First-principles data

Within SevenNet-l3i5 (machine-learned potential), SrCoIn [No. 62] (in the SrIrIn lattice) is found to have a bulk modulus of 39 GPa. Ti2V2C3 [C2/m] was studied in PET-MAD-S 1.6 (machine-learned potential), where its bulk modulus equals 176 GPa. Within r²SCAN, VFe<sub>3</sub> [No. 223] (remark: doubtful) is found to have a bulk modulus of 152 GPa. Within PET-OMAD-S (machine-learned potential), BaIn2 [P6/mmm] is found to have a bulk modulus of 28 GPa.